At the r2SCAN meta-GGA level, SrCa(CO3)2 [P-1] shows a bulk modulus of 65 GPa.
According to DFT (PBE), VMoBC [Cmcm] has a theoretical band gap of 0.00 eV.
According to r2SCAN meta-GGA, calcium thorium manganese germanide (Ca2ThMn4Ge4) [I4/mmm] has a volume of 20.1 Å³ per atom.
At the r2SCAN+U+rVV10 level, MgTiSCl3 [Pc] shows a largest atomic moment of 0.78 μB, a magnetisation of 0.00 T and a lead of parallel spins over the best other order of -12 meV per magnetic atom.